When S substituting for Al at the Σ3 (112)[11̄0] symmetric tilt grain boundary in IrAl with the CsCl structure (area per solute atom of 0.88 nm²) is calculated with PBEsol (remark: not checked against measurements), the E_seg at the most stable segregation site, relative to a substitutional site in bulk IrAl (negative if bound) is -1.38 eV.